Calculated properties

formula & space group & functional & result \\
\hline
Pt5MnTi4 & Pmmm & r2SCAN & magnetisation μ_0M 0.099 T; spin polarization at the Fermi level -20 % \\
GdLiCs2Cl6 & Fm-3m & r2SCAN+rVV10 & magnetisation μ_0M 0.29 T \\
EuCrF6 & Fm-3m & r2SCAN+U & magnetisation μ_0M 0.74 T \\
Cu3MnGa2Se6 & Fdd2 & r2SCAN & magnetisation μ_0M 0.18 T; spin polarization at the Fermi level 98 % \\